Computed values

rev-vdW-DF2 gives atomic H adsorbed on Ru(0001) precovered with 1.3 PhEt per nm² (1.59 nm² cell, PhEt: ethylbenzene) a net Bader charge on the adsorbate of -0.27 e, a work function change on adsorption of -0.01 eV and a highest harmonic wavenumber of the adsorbate of 1099 cm-1.